First-principles data

Sc3Mg2Cu (P4/mmm) was studied in r2SCAN, where its hyperbolic window width equals 0.00 eV and its mean imaginary dielectric constant ε₂ due to interband transitions at wavelengths of 800 to 2500 nm equals 34.

Within r2SCAN, Ca₂PdSi₃ (P6/mmm, No. 191) is found to have a hyperbolic window width of 0.00 eV and a mean imaginary dielectric constant ε₂ due to interband transitions at wavelengths of 800 to 2500 nm of 14.

Within r2SCAN, Zr₃GeN₂ (P6₃/mmc, No. 194) is found to have a hyperbolic window width of 0.00 eV and a mean imaginary dielectric constant ε₂ due to interband transitions at wavelengths of 800 to 2500 nm of 45.

BaInSn6 (Amm2) was studied in r2SCAN, where its hyperbolic window width equals 0.00 eV and its mean imaginary dielectric constant ε₂ due to interband transitions at wavelengths of 800 to 2500 nm equals 73.

Within r2SCAN, CaSc₃Pd₄ (P4/mmm, No. 123) is found to have a hyperbolic window width of 0.00 eV and a mean imaginary dielectric constant ε₂ due to interband transitions at wavelengths of 800 to 2500 nm of 27.

Within r2SCAN, Bi₆O₈F (R-3, No. 148) is found to have a hyperbolic window width of 0.01 eV and a mean imaginary dielectric constant ε₂ due to interband transitions at wavelengths of 800 to 2500 nm of 2.0.

Pd₂CuSn (P4/mmm, No. 123) was studied in r2SCAN, where its hyperbolic window width equals 0.00 eV and its mean imaginary dielectric constant ε₂ due to interband transitions at wavelengths of 800 to 2500 nm equals 20.

Within r2SCAN, Ca₂PdAu₃Zn₄ (P-4m2, No. 115) is found to have a hyperbolic window width of 0.00 eV and a mean imaginary dielectric constant ε₂ due to interband transitions at wavelengths of 800 to 2500 nm of 48.

Sb4As3Se (Pm) was studied in r2SCAN+rVV10, where its hyperbolic window width equals 0.00 eV and its mean imaginary dielectric constant ε₂ due to interband transitions at wavelengths of 800 to 2500 nm equals 64.

GdCuAl (P-62m, No. 189) was studied in r2SCAN, where its hyperbolic window width equals 0.00 eV and its mean imaginary dielectric constant ε₂ due to interband transitions at wavelengths of 800 to 2500 nm equals 33.

Within r2SCAN, Sc₆Cu₅ (Immm, No. 71) is found to have a hyperbolic window width of 0.00 eV and a mean imaginary dielectric constant ε₂ due to interband transitions at wavelengths of 800 to 2500 nm of 40.

MgAg5Sb (P4/mmm) was studied in r2SCAN, where its hyperbolic window width equals 0.00 eV and its mean imaginary dielectric constant ε₂ due to interband transitions at wavelengths of 800 to 2500 nm equals 34.